compound, symmetry, system, theory, energy relative to the unstrained cell [meV/atom], "mean in-plane stress, positive in tension [GPa]"
Mo5 Ta1, "Cmmm, no. 65", "(001) plane strained biaxially by +2%, remaining dimensions unchanged", MACE-MPA-0 (machine-learned potential), 27.46, 12.90